{"formula": "CsLiScBr5", "sg": "C2/c", "xc": "HSE06", "computed lowest direct bandgap [eV]": 4.27, "computed energy gap including spin-orbit interaction [eV]": 4.13, "computed direct gap Eg,dir with spin-orbit coupling included [eV]": 4.13}
{"formula": "delta-UGd6O12", "xc": "HSE06", "computed lowest direct bandgap [eV]": 3.64, "computed energy gap including spin-orbit interaction [eV]": 3.47}
{"formula": "NiBiAgF6", "sg": "P-31c, No. 163", "xc": "HSE06", "computed lowest direct bandgap [eV]": 4.62, "computed energy gap including spin-orbit interaction [eV]": 4.03}
{"formula": "GaHoRb2I6", "sg": "R-3, No. 148", "xc": "r2SCAN+rVV10", "remark": "4f levels left out", "computed lowest direct bandgap [eV]": 2.89, "computed energy gap including spin-orbit interaction [eV]": 2.77, "computed direct gap Eg,dir with spin-orbit coupling included [eV]": 2.77}